Crystal	Method	Remark	Calculated insulator gap [eV]
amorphous Ti0.8Al0.2O1.38N0.35 on GaN	dielectric-dependent PBE0	a learned potential made the glass	3.684